Formula  Space group  Method  Bulk modulus B [GPa]
ZnHg4SSe4  Imm2  PET-MAD-S 1.6 (machine-learned potential)  51
KScS$_{2}$  P$\bar{3}$m1, #164  HSE  52